Calculated properties

MS0 gives thortveitite-type Co2P2O7 (remark: doubtful: it includes the strain energy of another functional's geometry) a formation energy of -2.06 eV/atom.
rev-vdW-DF2 predicts that In2MgS4 in No. 186 has a formation energy of -0.86 eV/atom.
r²SCAN gives RuNbLiGe in No. 216 a formation energy of -0.49 eV/atom.
PET-OMat-S (machine-learned potential) gives Ta2ZrHfN4 in No. 160 a formation energy of -1.37 eV/atom.
PET-OMat-S (machine-learned potential) gives Ni4Pt4Fe in No. 139 a formation energy of -0.15 eV/atom.
SevenNet-l3i5 (machine-learned potential) predicts that Ga3Ca3Si2SbO14 in No. 150 has a formation energy of -2.45 eV/atom.
PET-OMat-S (machine-learned potential) gives B2Al3As4Sb in Imm2 a formation energy of -0.03 eV/atom.
r²SCAN gives BaLuCuAlO5 in P4mm a formation energy of -2.85 eV/atom.
SevenNet-l3i5 (machine-learned potential) predicts that FeNi2S4 in C2/m has a formation energy of -0.36 eV/atom.
GGA-PBEsol predicts that Y2CaSrO8 in No. 8 has a formation energy of -2.46 eV/atom.
rev-vdW-DF2 gives Sn2Hf2SSe7 in No. 156 a formation energy of -0.90 eV/atom.
MACE-MPA-0 (machine-learned potential) predicts that RhRu3Y2B4C2 in No. 21 has a formation energy of -0.41 eV/atom.
LAK predicts that TiSn2HfS8 in No. 12 (remark: doubtful: it includes the strain energy of another functional's geometry) has a formation energy of -1.04 eV/atom.
DFT-LDA gives NaCl-type HgSe (started as rocksalt) a formation energy of -0.12 eV/atom. When HgSe (F-43m) is measured, the formation enthalpy is -10.4 kcal/mol (298 K).
DFT-LDA gives InAg in No. 221 a formation energy of 0.04 eV/atom.
GGA-PBEsol predicts that CdZnMg4O6 in No. 5 has a formation energy of -2.25 eV/atom.